Computed values

compound	symmetry	method	remark	energy of mixing from AgCl and KCl in the Fm-3m structure [meV/atom]
K3AgCl4 (potassium silver chloride)	Pm-3m	PET-OMAD-S (machine-learned potential)	doubtful: the cell and its end members may not have kept one structure	61.71
KAg3Cl4 (potassium silver chloride)	Pm-3m	GGA-PBE	doubtful: the cell and its end members may not have kept one structure	50.66